Simulation summary

[r2SCAN] diamond (C), O_C, charge -2, Cs but nearly C2v symmetry, atom: the defect's O, with 2 C as neighbours: maximum eigenvalue of the atom's 3×3 on-site Hessian block (all other atoms frozen) = 54.1 eV/Å², second-largest eigenvalue of the single-atom Hessian (all other atoms frozen) = 29.5 eV/Å², on-site IFC (softest axis, other atoms fixed) = 10.7 eV/Å²
[r2SCAN] hexagonal La2O3 (P-3m1), Si on La's site, charge -1, Cs symmetry, atom: the defect's Si, with 3 O as neighbours (remark: the structure may be metastable in r2SCAN): maximum eigenvalue of the atom's 3×3 on-site Hessian block (all other atoms frozen) = 23.5 eV/Å², second-largest eigenvalue of the single-atom Hessian (all other atoms frozen) = 21.8 eV/Å², on-site IFC (softest axis, other atoms fixed) = 13.3 eV/Å²
[r2SCAN] zinc-blende GaAs (F-43m), interstitial O, charge -2, Td symmetry, atom: the defect's O, with 4 Ga as neighbours: maximum eigenvalue of the atom's 3×3 on-site Hessian block (all other atoms frozen) = 8.45 eV/Å², second-largest eigenvalue of the single-atom Hessian (all other atoms frozen) = 8.40 eV/Å², on-site IFC (softest axis, other atoms fixed) = 8.38 eV/Å²
[r2SCAN] sphalerite-type CdTe, Cl_Te-H_i, charge 0, Cs symmetry, atom: the defect's Cl, with 3 Cd and 1 H as neighbours: maximum eigenvalue of the atom's 3×3 on-site Hessian block (all other atoms frozen) = 4.52 eV/Å², second-largest eigenvalue of the single-atom Hessian (all other atoms frozen) = 2.70 eV/Å², on-site IFC (softest axis, other atoms fixed) = 0.40 eV/Å²
[r2SCAN] CuAu-I ordered In0.5Ga0.5As (P-4m2), Si_In-H_i, In and Ga in alternate (001) planes (the real alloy is mostly random), charge 0, Cs symmetry, atom: the defect's H, with 1 Si as neighbours: maximum eigenvalue of the atom's 3×3 on-site Hessian block (all other atoms frozen) = 13.5 eV/Å², second-largest eigenvalue of the single-atom Hessian (all other atoms frozen) = 2.92 eV/Å², on-site IFC (softest axis, other atoms fixed) = 2.44 eV/Å², harmonic zero-point energy difference (H minus D) = 65 meV
[r2SCAN] 4H-SiC, Ga_Si-S_C, 4H polytype, charge +1, Cs symmetry, atom: the defect's S, with 3 Si and 1 Ga as neighbours: maximum eigenvalue of the atom's 3×3 on-site Hessian block (all other atoms frozen) = 21.5 eV/Å², second-largest eigenvalue of the single-atom Hessian (all other atoms frozen) = 21.3 eV/Å², on-site IFC (softest axis, other atoms fixed) = 19.4 eV/Å²
[r2SCAN] c-BN, H_i-H_i, charge 0, C3v symmetry, atom: the defect's H nearest to N, with 1 N and 1 B as neighbours: maximum eigenvalue of the atom's 3×3 on-site Hessian block (all other atoms frozen) = 51.4 eV/Å², second-largest eigenvalue of the single-atom Hessian (all other atoms frozen) = 2.32 eV/Å², on-site IFC (softest axis, other atoms fixed) = 2.13 eV/Å², harmonic zero-point energy difference (H minus D) = 92 meV
[r2SCAN] wurtzite AlN (P63mc), B_Al-C_N, charge -1, Cs symmetry, atom: the defect's C, with 1 B and 3 Al as neighbours: maximum eigenvalue of the atom's 3×3 on-site Hessian block (all other atoms frozen) = 26.1 eV/Å², second-largest eigenvalue of the single-atom Hessian (all other atoms frozen) = 22.5 eV/Å², on-site IFC (softest axis, other atoms fixed) = 21.0 eV/Å²